Task: estimate the PBEsol (partly with r2SCAN force constants) + T-matrix and Boltzmann transport result for a S substitutional on O (SO) in β-Ga2O3 in C2/m, monoclinic (threefold-coordinated O site with two octahedral Ga neighbors, charge state +2, S relaxed off-site, no free-carrier scattering, 1×10²⁰ defects/cm³) (remark: the same calculation in r2SCAN missed its lab check on dopants that give free carriers; the defect's scattering is probably a little low).
Answer: mean phonon-defect scattering rate (1.5 THz) 5.6 ns⁻¹, mean phonon-defect scattering rate (2 THz) 25 ns⁻¹, mean phonon-defect scattering rate (3 THz) 90 ns⁻¹, mean phonon-defect scattering rate (4 THz) 110 ns⁻¹ and mean phonon-defect scattering rate (6 THz) 130 ns⁻¹

Q: What does r2SCAN + T-matrix and Boltzmann transport give for P on Zn's site in ZnInGaO4 in R3m (ordered model, charge +3, no free-carrier scattering, 1e20 defects/cm³) (remark: this method missed its lab check on dopants that give free carriers; the defect's scattering is probably a little low; the real, disordered material conducts heat much less well)?
A: The mean phonon-defect scattering rate (0.5 THz) is 0.10 ns⁻¹ and the mean phonon-defect scattering rate (1 THz) is 2.2 ns⁻¹.